First-principles data

amorphous Ni0.36Fe0.33Si0.17B0.14
functional: r2SCAN
remark: a learned potential made the glass
harmonic heat capacity (500 K): 0.514 J/(g K)
harmonic heat capacity (600 K): 0.523 J/(g K)

amorphous Hf62Si38 oxynitride with 41% N
functional: r2SCAN+rVV10
remark: a learned potential made the glass
harmonic heat capacity (500 K): 0.384 J/(g K)
harmonic heat capacity (600 K): 0.402 J/(g K)

amorphous Ti0.62Nb0.24La0.14O2.05
functional: r2SCAN+rVV10
remark: a learned potential made the glass
harmonic heat capacity (500 K): 0.645 J/(g K)
harmonic heat capacity (600 K): 0.668 J/(g K)

amorphous Zr0.35Hf0.25La0.25Ti0.15O1.875
functional: r2SCAN+rVV10
remark: a learned potential made the glass
harmonic heat capacity (100 K): 0.158 J/(g K)
harmonic heat capacity (150 K): 0.237 J/(g K)
harmonic heat capacity (200 K): 0.297 J/(g K)
harmonic heat capacity (250 K): 0.341 J/(g K)
harmonic heat capacity (300 K): 0.373 J/(g K)
harmonic heat capacity (400 K): 0.413 J/(g K)